Computed values

| compound | space group | method | result |
|---|---|---|---|
| Co₄Pt₃ | I4/mmm | r2SCAN | absorption cross section per particle volume (C_abs/V) for a small sphere immersed in water, 400 to 700 nm 13 μm²/μm³; absorption cross section per particle volume (C_abs/V) for a small sphere immersed in water, 700 to 1350 nm 2.8 μm²/μm³ |
| LaZrNi₂As₂ | P3̄m1 | r2SCAN | reflectivity for light of wavelength 450 nm 39 %; reflectivity for light of wavelength 550 nm 41 %; reflectivity for light of wavelength 633 nm 44 %; reflectivity for light of wavelength 650 nm 44 % |
| Cs2CaCrBr6 | C2/m | r²SCAN+U+rVV10 | mean atomic volume 34.1 Å3/atom |
| Dy3CoGaSe7 | P63 | r2SCAN | electron effective mass for density of states calculations 8.8 m_e; conduction-band effective DOS at 300 K 6.5e+20 cm⁻³; separation between the lowest conduction band and the next one of the same spin 0.00 eV; hole mass 2.2 m_e; density of states effective mass of holes 2.8 m_e; NV (300 K) 1.2e+20 cm⁻³ |
| C₄H₄O₂N₂ | P2₁/c | r²SCAN+rVV10 | formation energy relative to the convex hull 534 meV/atom; cohesive energy 4.66 eV atom⁻¹; density 1.69 g/cm3 |
| Ba₂InRuO₆ | Fm3̄m | r2SCAN | magnitude of e²qQ/h at the In site 0.285 MHz; frequency of the uppermost In NQR line 0.048 MHz; zz component of the Ru electric-field-gradient tensor in its principal axis system -0.011 ×10²¹ V/m²; ruthenium electric field gradient (EFG) asymmetry parameter 0.00; magnitude of e²qQ/h at the Ru site 0.125 MHz; frequency of the uppermost Ru NQR line 0.038 MHz |
| Ca₂BiSbO₆ | R3 | r2SCAN | formation energy relative to the convex hull 43 meV/atom; cohesive energy 4.84 eV atom⁻¹; density 5.92 g/cm3; ΔEf with SOC -2.180 eV atom⁻¹ |
| K₂TaCl₄F₂ | C2/m | r²SCAN+rVV10 | magnetic moment 0.00 μ_B/atom |
| Nb₁₂WSn₃ | Pmmm | r2SCAN | per-atom electron population of the occupied Sn(5p) states 2.8; centroid of the occupied Sn 5p PDOS (EF = 0) -3.24 eV |
| Ba6Rh2Au | C2/m | r2SCAN | lightness (L*) 69; CIE a* 3; yellowness (b*) 0.00; chroma in the CIE L*a*b* colour space 3 |
| SmOs₂Si₂ | I4/mmm | r2SCAN | real relative permittivity (n² − k²) at 633 nm 1.5; imaginary part of the dielectric function at 633 nm 9.5 |
| Bi2MnScO6 | C2/c | r²SCAN+U | zz component of the Bi electric-field-gradient tensor in its principal axis system -45.4 ×10²¹ V/m²; bismuth electric field gradient (EFG) asymmetry parameter 0.42; magnitude of e²qQ/h at the Bi site 463 MHz; frequency of the uppermost Bi NQR line 76.1 MHz; zz component of the Mn electric-field-gradient tensor in its principal axis system -2.19 ×10²¹ V/m²; manganese electric field gradient (EFG) asymmetry parameter 0.45 |
| ScAg₄In | P6/mmm | r2SCAN | plasma frequency ωp 4.92 eV; Fermi velocity vF (rms) 5.84 ×10⁵ m/s; ρλ 12.4 ×10⁻¹⁶ Ω m²; plasma frequency along the direction where it is lowest 3.79 eV; largest principal plasma frequency 5.40 eV; resistivity–mean free path product along the best axis 10.5 ×10⁻¹⁶ Ω m² |
| Sc₄V₂In₃N₃ | C2/c | r2SCAN | per-atom electron population of the occupied Sc(3d) states 1.7; centroid of the occupied Sc 3d PDOS (EF = 0) -2.70 eV; per-atom electron population of the occupied V(3d) states 3.7; centroid of the occupied V 3d PDOS (EF = 0) -1.82 eV; per-atom electron population of the occupied In(5s) states 1.2; centroid of the occupied In 5s PDOS (EF = 0) -5.52 eV |
| Ga₂UBr₆ | P2₁/c | r²SCAN+U | mean Bader atomic volume of gallium 25.7 Å3; mean Bader atomic volume of uranium 20.1 Å3; mean Bader atomic volume of bromine 39.9 Å3 |
| KCoNpCl₆ | P312 | r²SCAN+U+rVV10 shifted to the HSE06 gap | calculated E_onset − Eg 0.02 eV; photon energy hν at the 10 per micron onset of direct absorption 4.82 eV; absorption coefficient at 589 nm from direct transitions 0.00 per μm; theoretical maximum power conversion efficiency of a 0.5 μm thick solar cell from direct absorption 4.0 % |